Within PBEsol+U, orthorhombic ordered Hf0.25Zr0.25Ti0.5O2 in C222 is found to have an energy of mixing from HfTiO4 and ZrTiO4 in the I-4m2 structure of 0.640 meV/atom.